Computed values

Within r²SCAN+rVV10, a self-trapped hole in Ga4AlSb5 [R3m] (remark: no self-trapped carrier was found) is found to have a trapping energy of 0.00 eV.
a (11-20)-oriented rhombohedral ZnGaPS surface [R3m, #160] (ZnGaPS termination above ZnGaPS, from the bulk band edges) was studied in HSE06, where its electron affinity equals 3.26 eV.
a (11-1)-oriented monoclinic Ca2(O2)F2 surface [C2/m, #12] (F termination above O) was studied in r2SCAN, where its outer atoms move out from slab middle (F) equals -0.02 Å.
SrO2 [I4/mmm] was studied in r2SCAN, where its energy above hull equals 9 meV/atom, its cohesive energy equals 4.58 eV/atom and its density equals 4.76 g/cm³. Measurements on SrO2 (I4/mmm) find a density of 4.78 g/cm³ (tetragonal, 298 K).
Within r2SCAN, the (001) surface of perovskite YTiO3 [Pnma] (ending in 2 O over O) is found to have a moment within spheres of topmost atoms (Ti) of 0.42 μB.
Within r2SCAN, a random solid solution of Al0.25Sc0.75B2 [P6/mmm, #191] is found to have a volume of 9.6 Å³/atom.
orthorhombic Sb2TeS5 [Cmcm, #63] was studied in HSE06, where its theoretical layer band gap equals 1.18 eV.
Si_Ga in orthorhombic potassium tetrahydrogallate [Pnma, #62] was studied in HSE06, where its transition level above valence band (+1/-1) equals 4.61 eV and its transition level below conduction band (+1/-1) equals 1.63 eV.
Within r²SCAN+rVV10, HfTeSe4 [P2/m] is found to have an energy above hull of 31 meV/atom, a cohesive energy of 4.09 eV/atom, a density of 6.43 g/cm³ and a formation energy with spin-orbit coupling of -0.748 eV/atom.
The (001) surface of Y(SeO3)F [P21/m] (ending in O over Se) was studied in r2SCAN, where its outer atoms move out from slab middle (O) equals -0.55 Å.
a (001)-oriented triclinic Ca8In3 surface [P-1, #2] (2 Ca termination above Ca) was studied in r2SCAN, where its work function equals 2.66 eV.
Within r2SCAN, a (0001)-oriented rhombohedral Li16Ta2ON8 surface [R-3, #148] (3 Li termination above 3 N, from the bulk band edges) is found to have an ionization energy of 3.51 eV.